Simulation summary

We ran r²SCAN on trigonal FeGe3Mn4 in P-31m and found that its density ρ is 7.38 g/cm3, its decomposition energy ΔEd (compound minus competing phases) is -7 meV per atom, its energy of cohesion is 3.83 eV/atom and its total density of states (TDOS) at EF is 0.38 per eV per atom.

We ran r²SCAN on orthorhombic Dy2RuTh in Pnma and found that its density ρ is 9.97 g/cm3, its decomposition energy ΔEd (compound minus competing phases) is -30 meV per atom and its total density of states (TDOS) at EF is 0.83 per eV per atom.

When KHoW2O8 in C2/c is calculated with HSE06, the density ρ is 7.38 g/cm3 and the decomposition energy ΔEd (compound minus competing phases) is -12 meV per atom.

We ran r²SCAN+rVV10 on triclinic O2PbRb2 in P-1 and found that its density ρ is 5.59 g/cm3, its decomposition energy ΔEd (compound minus competing phases) is -12 meV per atom and its energy of cohesion is 3.50 eV/atom.

We ran r²SCAN on monoclinic B4Mo2TaV in Cm and found that its density ρ is 9.47 g/cm3, its decomposition energy ΔEd (compound minus competing phases) is 16 meV per atom, its energy of cohesion is 6.79 eV/atom and its total density of states (TDOS) at EF is 0.41 per eV per atom.

When monoclinic Bi4Pt2Rh in C2/m is calculated with r²SCAN, the density ρ is 13.01 g/cm3, the decomposition energy ΔEd (compound minus competing phases) is -2 meV per atom, the energy of cohesion is 3.96 eV/atom and the total density of states (TDOS) at EF is 0.44 per eV per atom.

When cubic BPd3Yb in Pm-3m is calculated with r²SCAN+rVV10, the density ρ is 10.84 g/cm3, the decomposition energy ΔEd (compound minus competing phases) is 155 meV per atom, the energy of cohesion is 4.98 eV/atom and the total density of states (TDOS) at EF is 1.55 per eV per atom.

When tetragonal SnZr3 in I-4 is calculated with r²SCAN, the density ρ is 6.93 g/cm3, the energy of cohesion is 5.46 eV/atom and the total density of states (TDOS) at EF is 1.123 per eV per atom.

When Ba3Sn2 in R-3 is calculated with HSE06, the density ρ is 4.76 g/cm3 and the decomposition energy ΔEd (compound minus competing phases) is 68 meV per atom.

When monoclinic Co2Mg3Nd4 in P2/m is calculated with LDA, the density ρ is 6.03 g/cm3, the decomposition energy ΔEd (compound minus competing phases) is 5 meV per atom and the total density of states (TDOS) at EF is 0.70 per eV per atom.

When cubic GaIn3P4 in P-43m is calculated with r²SCAN, the density ρ is 4.60 g/cm3, the decomposition energy ΔEd (compound minus competing phases) is 19 meV per atom and the energy of cohesion is 3.34 eV/atom.

When Zr3WN6 in Iba2 is calculated with r²SCAN, the density ρ is 7.09 g/cm3 and the energy of cohesion is 6.77 eV/atom.

When GaAl2P3 in Cc is calculated with r²SCAN+rVV10, the density ρ is 2.95 g/cm3, the decomposition energy ΔEd (compound minus competing phases) is 3 meV per atom and the energy of cohesion is 4.19 eV/atom.

We ran r²SCAN+rVV10 on orthorhombic Te6UY in Amm2 and found that its density ρ is 7.47 g/cm3, its decomposition energy ΔEd (compound minus competing phases) is -4 meV per atom, its energy of cohesion is 4.12 eV/atom and its total density of states (TDOS) at EF is 0.36 per eV per atom.

Experiment gives Bi4Te3 (R-3m) a density of 8.45 g/cm³ (pilsenite). We ran r²SCAN+rVV10 on pilsenite (Bi4Te3) in R-3m and found that its density ρ is 8.35 g/cm3, its decomposition energy ΔEd (compound minus competing phases) is -8 meV per atom, its energy of cohesion is 2.73 eV/atom and its total density of states (TDOS) at EF is 0.02 per eV per atom.

We ran r²SCAN on KSbO3-type Bi3Ir3O11 and found that its density ρ is 11.03 g/cm3, its decomposition energy ΔEd (compound minus competing phases) is -9 meV per atom, its energy of cohesion is 4.60 eV/atom and its total density of states (TDOS) at EF is 0.20 per eV per atom.